Simulation summary

At the r²SCAN level, hexagonal hafnium zinc antimonide Hf5ZnSb3 (P63/mcm) shows an a-axis length of 8.564 Å and a c lattice constant of 5.740 Å. In the lab, it shows a = 8.514, c = 5.747 Å (Hf5Sn3Cu type).

According to PBEsol, the Co_Fe defect (next to 7 Al and 3 Fe) in monoclinic intermetallic LaFe5Al7 (C2) (1 out of 10) has an a-axis length of 9.985 Å, a unit-cell parameter b of 8.674 Å, a c lattice constant of 4.969 Å, an average distance from the dopant site to its 10 nearest neighbors of 2.551 Å and a volume change per atom of -0.194 %.

According to r²SCAN, the Si_Zn defect in Ti2ZnN MAX phase (1 out of 8) has an a-axis length of 3.000 Å, a c lattice constant of 13.23 Å, an average distance from the dopant site to its 12 nearest neighbors of 2.873 Å and a volume change per atom of -0.853 %.

At the r²SCAN level, orthorhombic cobalt aluminum germanide Co6Al5Ge (Cmmm) shows an a-axis length of 4.008 Å, a unit-cell parameter b of 12.03 Å and a c lattice constant of 5.670 Å.